Simulation summary

the alpha-GeTe (11$\bar{2}$0) surface in R3m, No. 160 (10.4-Å-thick slab) was studied in HSE06@PBE, where its conduction band minimum below the vacuum level equals 4.0 eV. Experimentally, GeTe (R3m) has an electron affinity of 4.2 eV (2e+20 carriers per cm³, from Al-Al2O3-GeTe junction, tunnelling).
Cl substituting for S in In4Se3S in P3m1 (1 in 4) was studied in PBE+D3(BJ), where its a-axis lattice constant equals 4.025 angstrom, its lattice constant c equals 16.45 angstrom, its avg. dopant–NN distance (3 neighbors) equals 2.748 angstrom and its lattice volume change on a per-atom basis equals 1.123 %.
Within DFT (PBE), Na3K2F5 in R-3m is found to have a calculated largest eigenvalue gap in the neighborhood of the Fermi level of 6.199 eV and a calculated E$_{gap}$ (HOMO-LUMO) of 6.199 eV.
CoRu2Si6 in Immm was studied in DFT (PBEsol), where its ΔH$_{f}$ equals -0.5 eV atom⁻¹.